crystal	case	functional	remark	result
single copper adatom on Al(111) whose surface layer is a quarter Ni	-	r2SCAN+rVV10	this method missed its lab check on metal adatoms; the clean slab's structure differs between functionals; the added element's arrangement is assumed; one such structure, met by chance	Ead from the free atom, after surface incorporation or rearrangement -5.429 eV
bare monoclinic-phase HfO₂ (1̄11) substrate	C atom (bonded to 3 H and N; C-N 1.46 Å) of intact adsorbed Sn(NMe2)4, surface coverage 0.76 nm⁻²	r2SCAN+rVV10	-	shortest C–H bond length 1.09 angstrom; maximum bond distance r_max(C–H) 1.11 angstrom; height relative to the topmost heavy atom of the surface before adsorption 1.3 angstrom
bare Si(100) p(2x2) slab with tilted dimers	one impact of a neutral 25 eV Ar atom, incident at 55° from the normal, on a line that passes 0.80 Å from Si at the top and 1.31 Å from Si 1.4 Å below the top, slab at 0 K, at the moment of the greatest force on the projectile	r2SCAN+rVV10 on r2SCAN geometries	not checked against measurements; one trajectory, not a mean	potential energy relative to the slab at rest and the projectile at infinity 6.86 eV
surface-hydroxylated bixbyite-structured Y₂O₃(111) bearing 3.1 bridge-bonded OH per nm²	O atom (in C5HF6O2; bonded to C, and to Y of the surface; one of 2 alike) of reacted hexafluoroacetylacetone (enol) (split into C5HF6O2 (on Y) and H (on O)), surface coverage 0.52 nm⁻²	r2SCAN+rVV10	other products may be lower	r(O-C) 1.24 angstrom; O–Y bond length to the surface 2.39 angstrom; height relative to the topmost heavy atom of the surface before adsorption 0.6 angstrom
reaction HfH(NH2)CpCl2* → HfH(NH2)Cl2* + (Cp)* on Hf/N-terminated HfN(100)	-	RPBE//rev-vdW-DF2	-	energy barrier for the surface reaction from the adsorbed initial state 1.01 eV
rutile titanium dioxide	nickel substitutional on titanium (NiTi), total magnetic moment 1 μB for q = -1 and 2 μB for q = -2	r²SCAN	the carrier changes its orbital on the way; depends on the cell's size; the host also self-traps holes; from an extrapolated curve; such barriers missed their lab check, and real ones can be far lower	classical activation energy for hole capture at charge -2, from the CC diagram 0.03 eV
cubic diamond (carbon)	gallium substitutional (GaC), charge 0, spin 1/2, about C3v symmetry, nucleus: C with 4 C at 1.52 to 1.56 Å, 4.17 Å from the atom with the most spin, mean of 3 alike	PBEsol on HSE06 geometries	-	isotropic HFCC for ¹³C 1.64 MHz; ¹³C anisotropic hyperfine parameter b (A∥ = a + 2b) 2.43 MHz; spin-up minus spin-down electron count in the atom's Voronoi cell 0.016 electrons
HCHO on Mo(110) in the presence of preadsorbed acac (2.3 ligands/nm²)	1.75 nm² cell, acac: acetylacetonate	rev-vdW-DF2	the layer has a lower arrangement that the search missed	adsorbate net charge from Bader charge analysis -1.00 e; adsorbate-induced work function change -0.11 eV; upper end of the adsorbate's harmonic vibrational spectrum 2969 cm⁻¹
the aqueous oxidation of the Si-Sn bond of SiH3-SnH3 (a cluster model of SiGeSn) by peracetic acid	3 further explicit waters, etchant at 1 mol/L, multistep oxidation	r2SCAN-D4/SMD//B3LYP-D4	this method missed its lab check; the change with temperature is unreliable	log10(k_Eyring/s⁻¹) per bond at 80 °C with 1 mol/L etchant -0.8
O₃ on fluorinated α-Al₂O₃(11̄02) (8.2 terminal and 8.2 bridging F per nm²)	molecularly adsorbed at 0.82 per nm²	r2SCAN+rVV10 in VASP	not checked against measurements; the surface is metastable, as it has a lower form; a bond of the surface opens	adsorption energy (negative if bound) -0.99 eV
zincblende aluminum phosphide	platinum substitutional on aluminum (PtAl)	r2SCAN with HSE06 band edges	such peaks were too low in GaN	luminescence peak if a centre of charge -1 captures a hole radiatively 1.15 eV
amorphous gallium zinc oxide with an atomic Ga:Zn ratio of 1:1	O atom (neighbours Ga at 1.86 Å (which has 4 O), Ga at 1.87 Å (4 O), Zn at 1.99 Å (4 O)), quenched structure 8 without defects, reorganized into a lower-energy form, spectrum broadened by 1 eV, energy scale aligned using the measured ZnO peak	r2SCAN with half a core hole	such values missed their lab check; a learned potential made the glass	O K-edge absorption threshold (taken at a cross-section of 0.25 Mb) 532.65 eV; E_centroid (O K-edge XAS, 528–548 eV) 539.20 eV; oxygen K-edge absorption peak energy (1st of 3 peaks) 535.5 eV; absorption peak position E_peak at the O K edge (peak 2 of 3) 538.3 eV; position of the 3rd of 3 oxygen K-edge X-ray absorption peaks 546.7 eV
AlN (aluminum nitride)	hydrogen–calcium defect pair (Hᵢ–Ca_Al), total magnetic moment 1 μB for q = +1 and 0 μB for q = 0	DD-r2SCAN + one-dimensional multiphonon theory with HSE06 coupling	from an extrapolated curve; such values missed their lab check badly, and real capture can be far faster	hole capture cross section by direct multiphonon emission at 300 K for the defect in charge state 0 1.1e-14 cm²
bare Cu(111)	Cl atom (bonded to Al; Cl-Al 2.08 Å) of intact adsorbed Al2Cl6, coverage 1.14 per nm²	r2SCAN on r2SCAN+rVV10 geometries	partly dissociated, with a bond stretched by over 18%; at best metastable, as a reacted form is lower	initial-state Bader charge of Cl (no core hole) -0.78 e
Al₂O₃/Al₀.₂₅Ga₀.₇₅N(0001) with N_O near the interface	Al₀.₂₅Ga₀.₇₅N(0001)/a-Al₂O₃, Ga face, interface 1, 2.8 Å into a-Al₂O₃, site coordinated by 4 Al	TASK	one site in one model; shallow levels aren't counted; includes a wider rearrangement of the stack; its depth differs with its charge	energetically favoured charge state with EF at the top of the Al₀.₂₅Ga₀.₇₅N valence band 2 e; stable charge state for the Fermi level at the Al₀.₂₅Ga₀.₇₅N conduction band minimum -1 e
B interstitial in a-TiB₂	relaxed from the largest voids, site-averaged	PBEsol on r2SCAN geometries	the same calculation in r2SCAN missed its lab check; a learned potential made the glass; the glass settled further at some sites; single hops understate the barrier to diffusion	lowest barrier for a single hop 1.22 eV; solution energy at the easiest hop's saddle against bulk B 0.75 eV